Q: What does DFT-HSE06 give for Mg4Al6O12Te (I-43m)?
A: The theoretical Eg (direct) is 4.52 eV.

Q: What does DFT-r2SCAN give for USeS (Pnma)?
A: The crystal density is 8.66 g/cc, the decomposition energy (negative if stable) is -28 meV atom⁻¹, the crystal binding energy relative to isolated atoms is 5.38 eV/atom and the N(EF) is 0.02 per eV per atom.

Task: estimate the DFT-r2SCAN result for NiTi4S8 (F-43m).
Answer: theoretical band gap 0.0 eV

Task: estimate the r2SCAN+rVV10 result for BeAu2O4 (I4_1/a).
Answer: ΔHf -0.9 eV/atom